TaCoNi2 intermetallic [Amm2, #38] (+3% biaxial strain in the (001) plane) was studied in TM, where its calculated band gap equals 0.00 eV. Within HSE06 hybrid DFT, TaNb2Mo3 intermetallic [P4/mmm, #123] is found to have a calculated band gap of 0.00 eV. sodium lanthanum titanium oxide (NaLaTi2O6) [P4/mmm, #123] (-1% biaxial strain in the (100) plane) was studied in GGA-PBEsol, where its calculated band gap equals 1.91 eV. Within r2SCAN+rVV10, aluminum telluride (Al2Te5) [Cmc2_1, #36] (on the lattice of In2Te5) is found to have a calculated smallest direct gap of 1.209 eV. Ag4Cl2IBr [Aem2, #39] was studied in GFN1-xTB (tight binding), where its shear modulus (Hill average) equals 6.21 GPa, its Young's modulus (Hill average) equals 17.69 GPa, its highest zone-centre vibration of the computed cell equals 211.0 cm⁻¹, its energy relative to the I-4 order equals 3.573 meV/atom, its Poisson's ratio (Hill average) equals 0.424 and its longitudinal speed of sound in a polycrystal equals 3.131 km/s. D022 NbNi3 (-0.75% biaxial strain in the (001) plane) was studied in vdW-DF-cx, where its density of states within about 0.2 eV of the Fermi level equals 0.421 states/eV per atom and its mean Fermi velocity equals 4.006 10⁵ m/s. Within r2SCAN meta-GGA, MnRu2Ga intermetallic [R-3m, #166] (+0.75% biaxial strain in the (10-10) plane) is found to have a lattice constant c of 10.38 Å, a density of 10.16 g/cm³, a mean distance to the nearest neighbour of 2.576 Å, a shortest distance from Ga to its first shell of neighbours of 2.576 Å, a longest distance from Ga to its first shell of neighbours of 2.595 Å and a strain normal to the (10-10) plane of -0.459 %. wurtzite GaAs [P6_3mc, #186] (+3.6% shear strain between [0001] and [1-100]) was studied in GFN1-xTB (tight binding), where its energy relative to the unstrained cell equals 2.316 meV/atom and its shear stress equals 0.874 GPa.